{"formula": "LiZnBO3", "sg": "P-1", "case": "neutral Li interstitial, 48-atom cell, from the pure elements", "xc": "GGA-PBEsol", "ΔEf [eV]": 0.67}
{"formula": "ScInZnSe3 (110) surface", "sg": "Cmcm", "case": "7.5 Å slab", "xc": "optPBE-vdW", "remark": "doubtful: it includes the strain energy of another functional's geometry", "surface formation energy [J m⁻²]": 0.48}
{"formula": "ordered Cd0.8Zn0.2S", "sg": "Imm2", "xc": "GGA-PBEsol", "min. optical phonon freq. at Γ (imag. as negative) [cm-1]": 40.14}
{"formula": "CrMnRuAs", "sg": "F-43m", "case": "(110) surface, 8.3 Å film", "xc": "GGA-PBEsol", "remark": "doubtful", "electron work function [eV]": 4.50}